Computed values

formula  space group  system  functional  yellowness b*  chroma C*  share of sunlight that a flat surface absorbs [%]  transmittance of daylight through a film 200 nm thick [%]  width of the hyperbolic range of photon energy [eV]  contrast of the reflectance between polarisations at 555 nm [points]
Ti2CdC  P63/mmc  wavelength: 555, thickness: 200  PBEsol  -4  4  47  0.00  0.00  4
La3InC  Pm-3m  wavelength: 555, thickness: 200  PBEsol  6  6  45  0.00  0.00  0